DFT results

When K2SnSb2Te6 [P-31m] is calculated with DFT-r2SCAN, the net magnetic moment is 0.00 μB/atom. We ran DFT-HSE06 on RbF [P63/mmc] and found that its calculated least direct gap is 7.56 eV. Experimentally, RbF (Fm-3m) has a band gap of 10.4 eV. We ran DFT-PBE on iron(III) selenide (Fe2Se3) [C2/m, #12] and found that its volume is 24.7 Å³/atom. When KCuTe [P63/mmc] is calculated with r2SCAN+rVV10, the formation energy is -0.69 eV/atom. When Al3RuDy3Si2 [P-62m, #189] is calculated with DFT-PBE, the volume is 19.4 Å³/atom. When calcium magnesium silicide (CaMgSi) [Pnma, #62] is calculated with diffusion Monte Carlo on cohesion (with LDA's fixed nodes), the cohesive energy by diffusion Monte Carlo is 2.93 eV per atom. When TiOSe [P213] is calculated with r2SCAN+rVV10, the formation energy is -2.19 eV/atom. We ran r2SCAN+D4 on RhTeI [C2/m, #12] and found that its density is 7.01 g/cm³ and its energy above competing phases is -13 meV/atom. We ran r2SCAN+rVV10 on Rb2Y2SnSe5 [P21/m] and found that its formation energy is -1.68 eV/atom. When Fe3MnLi4O8 [C2/m, #12] is calculated with r2SCAN+U+V, the mean U by linear response in r2SCAN is 4.76 eV and the mean V to the ligands by linear response in r2SCAN is 0.77 eV. When IrBa2H5 [Pmn21, #31] is calculated with DFT-HSE06, the calculated least direct gap is 1.32 eV. When NaSbSe2 [C2/c, #15] is calculated with HSEsol, the net magnetic moment is 0.00 μB/atom. We ran DFT-r2SCAN on PuCr2O7 [Cmc21, #36] and found that its net magnetic moment is 0.00 μB/atom. We ran r2SCAN+rVV10 on In4CdI6 [P4/mnc, #128] and found that its net magnetic moment is 0.00 μB/atom. When TiLiCl3 [F222, #22] is calculated with r2SCAN+U+rVV10, the largest altermagnetic splitting is 0.04 eV, the mean altermagnetic splitting is 0.007 eV and the lead of the best altermagnetic order over the best other is 0.5 meV per magnetic atom. When FeCuCl4 [I-4, #82] is calculated with r2SCAN+U, the density is 2.86 g/cm³ and the energy above competing phases is 56 meV/atom. When TiBaLi2O4 [I-42m, #121] is calculated with DFT-HSE06, the calculated least direct gap is 6.26 eV. We ran DFT-r2SCAN on Lu2CaO4 [R3m, #160] and found that its formation energy is -3.51 eV/atom. When SrLi6ON2 [P-6m2, #187] is calculated with DFT-r2SCAN, the net magnetic moment is 0.00 μB/atom. When FeLaRb8 [Cmcm, #63] is calculated with DFT-r2SCAN, the formation energy is 0.11 eV/atom. We ran r2SCAN+U+rVV10 on V3TeBr7 [P1] and found that its density is 4.63 g/cm³ and its energy above competing phases is 126 meV/atom. When MgH2 [Pbca] is calculated with DFT-r2SCAN, the density is 1.63 g/cm³, the energy above competing phases is 47 meV/atom and the cohesive energy is 2.35 eV/atom. Experimentally, MgH2 (P42/mnm) has a density of 1.45 g/cm³ and a cohesive energy of 658.3 kJ/mol, or 2.274 eV per atom (enthalpy of atomisation at 298 K). When ZnMgS2 [P3m1, #156] is calculated with DFT-PBE, the net magnetic moment is 0.00 μB/atom. We ran r2SCAN+U on MoMn2CaBa4O12 [R3m, #160] and found that its net magnetic moment is 0.00 μB/atom. We ran optB86b-vdW on RbSbSe [Pnma, #62] and found that its density is 4.37 g/cm³ and its energy above competing phases is 119 meV/atom. We ran DFT-r2SCAN on TaNb3Be2B2 [Pmm2] and found that its volume is 12.2 Å³/atom. When CoFeSi [Pnma, #62] (spin-unpolarized) is calculated with DFT-r2SCAN, the formation energy is -0.11 eV/atom. We ran DFT-r2SCAN on YZrN2 [R-3m] and found that its density is 6.57 g/cm³, its energy above competing phases is -11 meV/atom, its cohesive energy is 6.82 eV/atom and its states at Fermi level is 0.23 per eV per atom. We ran r2SCAN+rVV10 on cesium stannate (Cs2SnO3) [Cmc21, #36] and found that its formation energy is -1.73 eV/atom. We ran r2SCANh on ZnB2S4 [I-4, #82] and found that its calculated band gap is 3.65 eV. We ran r2SCAN+rVV10, harmonic on PbSrF4 [P4/mmm, #123] and found that its lowest optical phonon at Γ (negative if imaginary) by r2SCAN is 83 cm⁻¹, its highest phonon at Γ without the LO shift by r2SCAN is 349 cm⁻¹, its lowest phonon among the waves that double the cell (negative if imaginary) by r2SCAN is 49 cm⁻¹, its most imaginary phonon (negative, or 0 if there is none) by r2SCAN is 0 cm⁻¹, its top of the phonon spectrum by r2SCAN is 367 cm⁻¹ and its mean phonon frequency by r2SCAN is 190 cm⁻¹. When Pb2OIF [Cmme] is calculated with DFT-r2SCAN, the density is 7.95 g/cm³, the energy above competing phases is -41 meV/atom and the cohesive energy is 3.70 eV/atom.